Simulation summary

Li4Fe3CoAs4 [Pban] by DFT (r2SCAN) → theoretical density 4.96 g/cm3, energy relative to competing phases 19 meV atom⁻¹, energy of cohesion 3.52 eV per atom, DOS at the Fermi level 0.19 per eV per atom
Y6Co13Cu5 [P-3m1] by DFT (r2SCAN) (remark: the magnetic order is undecided) → net magnetization 0.66 μB/atom
Rh₂FeMgSc₂ [No. 164] by DFT (PBEsol) → modulus of elasticity in shear 52 GPa, E-modulus 137 GPa
hexagonal close-packed Ti, no spin by DFT (r2SCAN) → formation enthalpy 0.02 eV per atom
AlBO₃ [No. 15] by DFT (r2SCAN) → formation enthalpy -2.91 eV per atom
AuSbF₂ [No. 63] by r2SCAN+rVV10 → theoretical electronic band gap 1.24 eV
Sc2O2Se [P-3m1] by r2SCAN+rVV10 → theoretical electronic band gap 1.41 eV
Y2MgPdO5 [P42/mmc] by DFT (r2SCAN) → theoretical density 5.85 g/cm3, energy relative to competing phases 132 meV atom⁻¹, energy of cohesion 5.95 eV per atom
AuRuF7 [Pnma] by r2SCAN+rVV10 (remark: the magnetic order is undecided) → highest magnetic moment on any atom 1.52 μ_B, μ_0M_s 0.17 T, energy by which FM order is favored over the best competing order 0.0 meV per magnetic atom
AgCaF₄(100) surface [No. 140] by DFT (r2SCAN) → surface energy per unit area 0.57 J m-2
Ti₉N [No. 166] by DFT (r2SCAN) → modulus of elasticity in shear 40 GPa, E-modulus 105 GPa
SrLa2MnO6 [Cmcm] by r2SCAN+U → highest magnetic moment on any atom 2.57 μ_B, μ_0M_s 0.00 T, energy by which FM order is favored over the best competing order -44.1 meV per magnetic atom
ReLiO₄ [No. 216] by hybrid DFT (HSE06) → theoretical electronic band gap 5.96 eV
TcMnO₃ [No. 15] by r2SCAN+U → highest magnetic moment on any atom 4.09 μ_B, μ_0M_s 0.00 T, energy by which FM order is favored over the best competing order -184 meV per magnetic atom
Cd₂TeSe [No. 26] by r2SCAN+rVV10 → theoretical density 5.70 g/cm3, energy relative to competing phases 11 meV atom⁻¹, energy of cohesion 2.58 eV per atom
Zn₃AsON₃ [No. 8] by DFT (r2SCAN) → modulus of elasticity in shear 73 GPa, E-modulus 189 GPa